First-principles data

monoclinic Ti6RuAl (C2/m) / r2SCAN meta-GGA / abs. cross section per particle volume (small sphere in water, 400–700 nm) 12 μm²/μm³ / abs. cross section per particle volume (small sphere in water, 700–1350 nm) 4.3 μm²/μm³
orthorhombic TiPd2 (Immm) / r2SCAN meta-GGA / average Bader volume per Ti atom 9.6 Å3 / average Bader volume per Pd atom 18.0 Å3
tetragonal CaMnNiAs2 (I-4m2) / r2SCAN meta-GGA / principal component of the electric field gradient at the arsenic site 8.51 ×10²¹ V/m² / As-site field-gradient asymmetry parameter 0.97 / magnitude of e²qQ/h at the As site 64.0 MHz / highest zero-field quadrupole resonance frequency of the As nuclei 36.7 MHz
orthorhombic Ba2CuGa5 (Cmcm) / r2SCAN meta-GGA / DOS(EF) 0.39 per eV per atom
monoclinic Na5InGe2 (P2_1/m) / r2SCAN meta-GGA / closest In–Ge contact distance 2.52 Å / closest Na–Ge contact distance 2.94 Å
tetragonal BaScAs (P4/nmm) / r2SCAN+rVV10 / μ_Sc 0.56 μB / μ_As -0.04 μB
Li3BiMnO6 (C2) / HSE06 hybrid DFT / theoretical E_gap 3.6 eV
orthorhombic Zn3Al13 (Amm2) / r2SCAN meta-GGA / DOS(EF) 0.32 per eV per atom
orthorhombic Hg2ZnO3 (Cmc2_1) / r2SCAN meta-GGA / DOS(EF) 0.022 per eV per atom
tetragonal Mg4AuGa (P4/mmm) / r2SCAN meta-GGA / DOS(EF) 0.46 per eV per atom
orthorhombic Sr3AlSb3 (Cmce) / r2SCAN+rVV10 / V/N 34 Å^3/atom
tetragonal K4Li2TiGe4O13 (P4nc) / r2SCAN meta-GGA / compression modulus 51 GPa
tetragonal RbBaBiO4 (I4mm) / r2SCAN meta-GGA / m* of holes parallel to the (001) plane 5.2 m0 / c-axis hole effective mass 3.8 m0
ZnInGa (F-43m) / r2SCAN meta-GGA / unscreened free-carrier plasma energy ħω_p 8.86 eV / lowest bulk plasmon energy 11.98 eV / Q_LSP (−ε′/ε″) at 633 nm 1.9 / opaque-surface solar absorptance α_sol 17 % / fraction of daylight transmitted by a 10-nm-thick film 15 % / absorptive part ε2 of the interband dielectric function averaged from 800 to 2500 nm 37
ScHfAu2Ga2 (P-6m2) / r2SCAN meta-GGA / DOS(EF) 0.66 per eV per atom
La2Pd4AlSn (P-3m1) / r2SCAN meta-GGA / CIE L* 67 / CIELAB red-green coordinate a* 9 / b* (CIELAB color) 0.00 / chroma C* 9
Tl4Y3US8 (R-3m) / r2SCAN+rVV10 / number of 6s electrons per thallium atom in filled states 1.9 / barycentre of the filled part of the Tl 6s band referenced to the valence band edge Ev -5.81 eV / number of 6p electrons per thallium atom in filled states 0.9 / number of 4d electrons per yttrium atom in filled states 1.7 / number of 6d electrons per uranium atom in filled states 2.0 / number of 5f electrons per uranium atom in filled states 3.1
triclinic Gd4Fe4O11 (P1) / r2SCAN+U / V/N 12 Å^3/atom
hexagonal La2Ni2SbP (P-6m2) / r2SCAN meta-GGA (remark: metallic, and in good metals electrons carry most of the heat) / ratio of bulk modulus to shear modulus 2.41 / vl 4.64 km s⁻¹ / transverse sound velocity 2.40 km s⁻¹ / mean sound velocity vm 2.69 km s⁻¹ / Debye temperature (ΘD) 287 K / glass limit of κ_lat 0.68 W/(m·K)
C10H6N2O4S2 (P21/c) / r2SCAN+rVV10 / average Bader volume per C atom 7.9 Å3 / average Bader volume per H atom 6.5 Å3 / average Bader volume per O atom 18.1 Å3 / average Bader volume per N atom 11.1 Å3 / average Bader volume per S atom 24.3 Å3
orthorhombic SrHfF6 (Cmme) / r2SCAN meta-GGA / band gap pressure coefficient 13.1 meV/GPa / theoretical hydrostatic deformation potential of the gap (dE_g/dlnV) -1.16 eV / theoretical dE_g^dir/d ln V -1.16 eV / bulk modulus 88.8 GPa
Hf4InGaP2 (P-6m2) / r2SCAN meta-GGA / CIE L* 77 / CIELAB red-green coordinate a* -3 / b* (CIELAB color) 0.00 / chroma C* 3
NaEuCr2O8 (I-4) / r2SCAN meta-GGA / V/N 12 Å^3/atom
trigonal RhSeF (P3m1) / r2SCAN+rVV10 / mean Bader charge on rhodium atoms 0.61 e / mean Bader charge on selenium atoms 0.11 e / mean Bader charge on fluorine atoms -0.72 e